[PBE0-D3(BJ) on r²SCAN+rVV10 geometries] amorphous Si:H at 10 at.% H concentration (cell composition H₁₂Si₁₀₈), reaction Si-Si + HBr → Si-Br + H-Si of one molecule with one Si-Si bond, at one reaction site screened for a low transition-state energy, with a 2.33 Å bond, first shell of attacked Si: 4 Si, of leaving Si: 4 Si at 89°, 111° and 134° from that bond (remark: a learned potential made the glass): calculated E_g(Γ) before the molecule arrives = 2.33 eV, calculated cell bandgap at the Γ point with the molecule adjacent, prior to reaction = 2.34 eV
[PBE0-D3(BJ) on r²SCAN+rVV10 geometries] Al₂SiO₅ in the amorphous state, reaction Al-O + HBr → Al-Br + H-O of one molecule with one Al-O bond, scission of a representative 1.91 Å bond, with 6 O around the attacked aluminum and 3 Al around the leaving oxygen, whose other bonds lie 95° and 164° from it (remark: a learned potential made the glass; the molecule falls apart with no barrier): calculated E_g(Γ) of the product cell = 6.17 eV
[PBE0-D3(BJ) on r²SCAN+rVV10 geometries] GeO₂ in the amorphous state, reaction Ge-O + HBr → Ge-Br + H-O of one molecule with one Ge-O bond, scissile bond of 1.74 Å chosen to give a low-energy product, attacked Ge center 4-fold coordinated by O, departing O 2-fold by Ge with a bond angle of 136° (remark: a learned potential made the glass; the attacked bond doesn't fully break): calculated E_g (Γ point, TS) = 3.95 eV, calculated E_g(Γ) of the product cell = 4.95 eV
[PBE0-D3(BJ) on r²SCAN+rVV10 geometries] Si₂N₂O in the amorphous state, reaction Si-N + HCl → Si-Cl + H-N of one molecule with one Si-N bond, scission of a representative 1.7 Å bond, with 4 N around the attacked silicon and 3 Si around the leaving nitrogen, whose other bonds lie 111° and 116° from it (remark: a learned potential made the glass): calculated E_g(Γ) before the molecule arrives = 5.38 eV